First-principles data

crystal & system & functional & remark & result \\
\hline
Mo/Si-terminated tetragonal MoSi₂(110) with one Mo atom at 0.1 Å depth replaced by P & P relaxes off the site & rev-vdW-DF2 & metastable, as the impurity lies lower away from the site & height of P relative to the top atomic plane of the clean surface 1.22 Å; Δr(P) relative to the lattice site 1.73 Å; d_min(P–Si) 2.18 Å; Bader charge of the phosphorus atom -0.93 e; Δr_max (host atoms) 0.48 Å \\
P-doped W(100) (one substitutional P in the topmost layer) & - & rev-vdW-DF2 & metastable, as the impurity lies lower away from the site & height of P relative to the top atomic plane of the clean surface -0.28 Å; Δr(P) relative to the lattice site 0.36 Å; d_min(P–W) 2.53 Å; Bader charge of the phosphorus atom -0.84 e; Δr_max (host atoms) 0.32 Å \\
interstitially dissolved P in the subsurface region of NiSi(111) terminated by Ni and Si & axes b < a < c, 1.3 P atoms/nm², most stable site 2.15 to 4.3 Å deep & rev-vdW-DF2 & metastable, as a structure with a displaced host atom lies over 1 eV lower & height of P relative to the top atomic plane of the clean surface -3.86 Å; d_min(P–Ni) 2.23 Å; d_min(P–Si) 2.24 Å; Bader charge of the phosphorus atom -1.03 e \\
the transition state for diffusion of P into the Al-terminated γ-TiAl(110) surface & indices of the four-atom cell, 1.5 P atoms/nm², between its most stable site on the surface and that up to 2.15 Å deep & rev-vdW-DF2 & the saddle leads to a state with a displaced host atom & height of P relative to the top atomic plane of the clean surface -0.52 Å; d_min(P–Ti) 2.38 Å; d_min(P–Al) 2.44 Å; Bader charge of the phosphorus atom -1.73 e \\
one phosphorus atom incorporated on the iridium sublattice of IrAl at 4.4 Å below the Al/Ir-terminated (110) face & - & rev-vdW-DF2 & - & height of P relative to the top atomic plane of the clean surface -4.01 Å; Δr(P) relative to the lattice site 0.49 Å; d_min(P–Al) 2.45 Å; d_min(P–Ir) 2.64 Å; Bader charge of the phosphorus atom -0.95 e; Δr_max (host atoms) 0.28 Å \\
Al₃Sc(111) slab with one P atom substituted at the Al site 2.5 Å below its Al/Sc-terminated surface & - & rev-vdW-DF2 & - & height of P relative to the top atomic plane of the clean surface -2.61 Å; Δr(P) relative to the lattice site 0.11 Å; d_min(P–Sc) 2.65 Å; d_min(P–Al) 2.87 Å; Bader charge of the phosphorus atom -1.53 e; Δr_max (host atoms) 0.30 Å \\
substitutional phosphorus impurity on a host site 4.6 Å below the stepped (211) face of iridium & - & rev-vdW-DF2 & - & height of P relative to the top atomic plane of the clean surface -4.84 Å; Δr(P) relative to the lattice site 0.32 Å; d_min(P–Ir) 2.49 Å; Bader charge of the phosphorus atom 0.18 e; Δr_max (host atoms) 0.04 Å \\
subsurface interstitial P under the Al(111) surface & 2.0 P atoms/nm², most stable site 2.15 to 4.3 Å deep & rev-vdW-DF2 & a host atom moved far off its site; metastable, as a structure with a displaced host atom lies lower & height of P relative to the top atomic plane of the clean surface -3.05 Å; d_min(P–Al) 2.32 Å; Bader charge of the phosphorus atom -2.38 e \\